DFT results

Formula & Case & Functional & Remark & Result \\
\hline
GaSe-like InTe monolayer supported on a polar α-In$_2$Se$_3$-like Ga$_2$Se$_3$ monolayer & √3×√3 on 2×2 cells, rotated by 30°, the polar layer strained to fit, as the polar layer's dipole switches from away from GaSe-type InTe to toward it & r2SCAN+rVV10 & not checked against measurements & ΔE per unit area 0.73 meV Å⁻²; Δ[φ(vacuum above) − φ(vacuum below)] 2.534 V; change in the valence band offset (GaSe-type InTe's edge minus the polar layer's) -1.218 eV; change in the conduction band offset (GaSe-type InTe's edge minus the polar layer's) -1.233 eV; change in the mean electrostatic potential at GaSe-type InTe's atoms relative to the polar layer's 1.225 V \\
monolayer HfSe2 on a polar monolayer of α-In2Se3-type Ga2Se3 & 1×1 on 1×1 cells, the polar layer strained to fit, as the polar layer's dipole switches from away from HfSe2 to toward it & optB86b-vdW & not checked against measurements; rough, as the gap is nearly or fully closed; sensitive to the choice of valence shells & ΔE per unit area 0.51 meV Å⁻² \\